Calculated properties

Formula; System; Theory; Remark; Result
hydrogenated amorphous silicon carbonitride (SiCN:H) with 21% H (modelled as Si46N32C26H28); reaction Si-H + HCl → Si-Cl + H2 of one molecule with one Si-H bond, at one 1.5 Å bond picked as typical, with the attacked Si bonded to H at 1.50, C at 1.82, C at 1.84 and C at 1.88 Å, and the leaving H to 1 Si; transition-state theory on r2SCAN+rVV10; "not checked against measurements; the glass is a bond-switching model; other bonds change too; this glass's gap and easiest reactions may be those of defects; may be several orders of magnitude too high; no tunnelling or back reaction"; "log₁₀ k (k in s⁻¹, from the reactant complex, 25 °C) 4.6; log10 per-bond rate (s⁻¹, equilibrated with 1 bar of gas, 25 °C) -15.9"
Pb-doped SiGe (F-43m, 3.7×10²⁰ cm⁻³, 1.56% of Ge sites substituted); ordered alloy, periodic dopants in charge state q = 0, undoped lattice parameters from r2SCAN, w/o SOC; HSE06 on r2SCAN geometries; not checked against measurements; "ΔEV on doping (host-core aligned) 0.028 eV; unfolded weight at the valence band edge Ev 98 %; Pb share of the VB edge 2.1 %; EC(doped) − EC(undoped) with the host cores aligned -0.001 eV; remaining spectral weight at the bottom of the conduction band 99 %; Pb character at the bottom of the conduction band 1.0 %"
overall reaction Mo(N(CH3)2)4(g) + 6 SiH2I2(g) → MoSi2(s) + 4 SiHI3(g) + 4 CH3NCH2(g) + 6 H2(g); -; ωB97M-V with measured sublimation enthalpies and rev-vdW-DF2's formation energy of the solid; this method missed its lab check; reaction enthalpy at 298 K 0.22 eV
amorphous mixed oxide of indium, gallium and zinc in the atomic proportions 2:1:2; "O atom (bonded to 3 In and 1 Zn; 2.99 Å from the defect) at interstitial H (charge -1; as a hydroxyl; nearest metals Zn at 2.4 Å, In at 2.5 Å, Zn at 2.7 Å, In at 2.9 Å and In at 3.0 Å)"; HSE06 on r2SCAN geometries; "such values missed their lab check; a learned potential made the glass; it may ionize in a larger cell; metals trap two of the electrons, and in HSE06 such forms are almost never as stable as charge +1"; ¹⁷O C_Q 1.87 MHz